Simulation summary

1. Lu12Zr10GeSiO42 [Cm], (110) surface: r2SCAN γ_surf 1.35 J/m²
2. BiRuS [P213], (201) surface: r2SCAN γ_surf 0.79 J/m²
3. UTaC₂ [Pnma, orthorhombic], (102) slab: r2SCAN γ_surf 2.45 J/m²
4. tetragonal germanium arsenide, (301) slab: r2SCAN γ_surf 0.35 J/m²
5. Pb₉TiO₁₁ [P4, tetragonal], (212) slab: r2SCAN+rVV10 γ_surf 0.46 J/m²
6. Cs₄ZnSe₃ [P2₁3, cubic], (210) slab: r2SCAN+rVV10 (remark: perhaps lowered by a distortion) γ_surf 0.36 J/m²
7. HfMo₂N₄ [Pnnm, orthorhombic], (010) slab: r2SCAN γ_surf 2.34 J/m²
8. YPdCu₄ [F-43m, cubic], (111) slab: r2SCAN γ_surf 1.51 J/m²
9. K2Ge2SiO7 [P-421m], (101) surface: r2SCAN+rVV10 γ_surf 0.82 J/m²
10. ordered Hf₀.₂₅Ti₀.₇₅O₂ [Cm, monoclinic], (110) slab: r2SCAN+rVV10 γ_surf 1.01 J/m²
11. PbPa₂O₆ [P-31m, trigonal], (0001) slab: r2SCAN+rVV10 (remark: may be polar) γ_surf 1.11 J/m²
12. Li₄Cu₂SbAsS₈ [P1, triclinic], (110) slab: r2SCAN γ_surf 0.25 J/m²
13. TiB2 [I41/amd], (112) surface: r2SCAN γ_surf 3.24 J/m²
14. WMoO6 [P-43m], (100) surface: r2SCAN (remark: may be polar) γ_surf 1.62 J/m²
15. MgHf3O [Pm-3m], (111) surface: r2SCAN+rVV10 γ_surf 1.68 J/m²
16. TiRhSi [Pnma, orthorhombic], (100) slab: r2SCAN γ_surf 2.45 J/m²